{"formula": "Li5Cu2Fe5O12", "sg": "C2", "xc": "r2SCAN+U", "net magnetization [μB per atom]": 0.00}
{"formula": "BiIn2Te3", "sg": "Immm", "xc": "r2SCAN+rVV10, with independent particles", "k_film(193 nm)": 1.62, "optical constant n of the film at a wavelength of 193 nm": 1.35}